Y₂MgPd₃Ge₄ (P4̄m2) by r2SCAN -> energy of formation -0.76 eV/atom